{"compound": "tetragonal TiAu₈", "space_group": "I4/mmm", "system": "neutral gold-site vacancy (next to 10 Au and 2 Ti), Au-rich limit, 27-atom supercell", "method": "PET-OMat-S (machine-learned potential)", "defect formation energy [eV]": 0.7}
{"compound": "tetragonal BaNb₄O₆", "space_group": "P4/mmm", "system": "lead incorporated on the niobium sublattice (5-fold site), on 1 of 16 sublattice sites", "method": "hybrid DFT (HSE06)", "DOS near E_F (about ±0.4 eV) [states/eV per atom]": 0.145}
{"compound": "orthorhombic Nb₁₁W", "space_group": "Immm", "system": "neutral niobium-site vacancy (site 3 of 5), 36-atom supercell", "method": "GAM", "DOS near E_F (about ±0.4 eV) [states/eV per atom]": 1.345}
{"compound": "monoclinic Ga₄N₂PAs", "space_group": "Pm", "system": "neutral phosphorus-site vacancy, 32-atom supercell", "method": "hybrid DFT (HSE06)", "DOS near E_F (about ±0.4 eV) [states/eV per atom]": 0.092}